First-principles data

When Cd₂ScTaO₆ (cadmium scandium tantalum oxide) in P2₁/c is calculated with r2SCAN, the formation energy per atom is -2.60 eV/atom.
When KNaTl₂Br₈ (potassium sodium thallium bromide) in I4̄ is calculated with r²SCAN+rVV10, the absolute value of the nuclear quadrupole coupling constant of sodium is 0.531 MHz and the highest nuclear quadrupole resonance frequency of sodium is 0.265 MHz.
We ran r²SCAN+rVV10 on Bi₃SnSe₆ (bismuth tin selenide) in P2₁/m and found that its unscreened plasma frequency is 1.14 eV, its root-mean-square Fermi velocity is 2.33 ×10⁵ m/s, its figure of merit ρ0λ is 95.9 ×10⁻¹⁶ Ω m², its minimum plasma frequency is 0.34 eV, its maximum plasma energy ħω_p is 1.79 eV and its resistivity × MFP along the best axis is 41.1 ×10⁻¹⁶ Ω m².
We ran r²SCAN+U on Ra₄CaU₃O₁₂ (radium calcium uranium oxide) in C2/m and found that its density-of-states mass of conduction electrons is 9.9 m_e, its NC (300 K) is 7.8e+20 per cm³, its splitting between the lowest CB and the next like-spin CB is 0.00 eV, its mh* (DOS) is 16 m_e, its 300 K effective density of valence-band states NV is 1.5e+21 per cm³ and its energy separation to the next valence band of the same spin is 0.38 eV.